{"formula": "O₆Si₂Sn", "sg": "C222, No. 21", "case": "at the lattice parameters of GeSi₂O₆", "xc": "DFT-PBEsol", "remark": "doubtful", "directionally averaged hole effective mass (harmonic mean) [m_0]": 2.059}
{"formula": "Ag₆SbSn", "sg": "Pmm2, No. 25", "xc": "rev-vdW-DF2", "mean atomic volume [Å3/atom]": 19.7}
{"formula": "CSi₉", "sg": "I-4, No. 82", "case": "strained +3% in shear between [100] and [001]", "xc": "GFN1-xTB (tight binding)", "calculated min. direct gap [eV]": 0.960}
{"formula": "O₄VW", "sg": "Cmmm, No. 65", "xc": "PBEsol+SOC", "calculated band gap [eV]": 0.00}
{"formula": "InGa2AlSe4", "sg": "P3m1", "xc": "DFT (r2SCAN)", "remark": "doubtful: it includes the strain energy of another functional's geometry", "formation enthalpy [eV/atom]": -0.70}
{"formula": "zinc metagermanate", "sg": "C2/m, No. 12", "xc": "MACE-MPA-0 (machine-learned potential)", "mean atomic volume [Å3/atom]": 11.1}
{"formula": "delta-Al₃Ni₂", "xc": "BLYP", "remark": "doubtful: it includes the strain energy of another functional's geometry", "formation enthalpy [eV/atom]": -0.64, "experiment": "formation enthalpy = -282.6 kJ/mol, or -0.5858 eV/atom (δ)"}
{"formula": "PdPtSi₄Ti₂", "sg": "Pm, No. 6", "case": "+1% uniaxial deformation along [010]", "xc": "DFT (r2SCAN)", "lattice parameter along the a axis [Å]": 4.702, "b-axis length [Å]": 3.805, "c-axis lattice parameter [Å]": 6.600, "crystallographic density Dx [g cm⁻³]": 7.166, "average nearest-neighbor distance [Å]": 2.431, "shortest Ti nearest-neighbour distance [Å]": 2.424}